First-principles data

Ba2VSeS4 [P-1], gap: HSE06, wavelength: 589, thickness: 500 | r2SCAN+rVV10 with independent particles and HSE06's gap | electronic permittivity by independent particles: 6.24
NaSi2BO6 [C2], gap: HSE06, wavelength: 589, thickness: 500 | r2SCAN with independent particles and HSE06's gap | electronic permittivity by independent particles: 2.32
Bi2O2(SeO3) [Cc], gap: HSE06, wavelength: 589, thickness: 500 | r2SCAN+rVV10 with independent particles and HSE06's gap | electronic permittivity by independent particles: 5.37
LiAlSeBr2 [Cc], gap: HSE06, wavelength: 589, thickness: 500 | r2SCAN with independent particles and HSE06's gap | electronic permittivity by independent particles: 3.56